At the DFT-PBEsol level, randomly placed S atoms on N sites in TiN [Fm-3m] (2.9 per 100 lattice sites, or 6% of the N sites) shows a typical distance from S to the nearest S of 4.59 Å, a typical distance from S to the nearest N of 2.97 Å, a typical distance from S to the nearest Ti of 2.32 Å, a typical distance from N to the nearest N of 2.96 Å, a typical distance from N to the nearest Ti of 2.11 Å and a typical distance from Ti to the nearest Ti of 2.87 Å.
According to LAK ΔSCF on r²SCAN geometries, a Zn atom (with a share of the trapped electrons; neighbours O at 2.06 and 2.06 Å; nearest metal Ga at 2.95 Å; 4.62 Å from the defect) at an O vacancy holding one H (charge -1; as H on metal; the missing O was bonded to 2 In, 1 Ga and 1 Zn; nearest metals Zn at 1.9 Å, In at 2.3 Å, In at 2.3 Å, Ga at 2.5 Å and In at 3.4 Å) in amorphous In-Ga-Zn oxide (In:Ga:Zn = 1:2:1) (remark: not checked against measurements; a learned potential made the glass; it may ionize in a larger cell; metals trap two of the electrons, and in HSE06 such forms are almost never as stable as charge +1; without the cell's charged background, about 0.2 eV higher per unit of positive charge) has a core-level Zn 2p binding-energy shift (relative to its element's mean in the defect-free film) of -0.23 eV.